{"compound": "triclinic Bi1 In3 Sn1", "space_group": "P-1", "system": "substitutional lead impurity at the tin site, 1 in 6", "method": "vdW-DF2", "remark": "doubtful: it includes the strain energy of another functional's geometry", "substitution energy [eV]": -0.20}
{"compound": "RuCu3Al4", "space_group": "P4/mmm", "system": "Ga substituting for Al, 1 in 16", "method": "r2SCAN+D3(BJ)-ATM", "substitution energy [eV]": 0.60}
{"compound": "monoclinic Cd1 Mg2 Te3", "space_group": "Cc", "system": "substitutional phosphorus impurity at the tellurium site (site 1 of 3), 1 in 18", "method": "DFT-HSE06", "remark": "doubtful: it includes the strain energy of another functional's geometry", "substitution energy [eV]": 2.53}
{"compound": "Ge3SiC", "space_group": "C2/m", "system": "N substituting for C, 1 in 6", "method": "DFT-HSE06", "substitution energy [eV]": -0.41}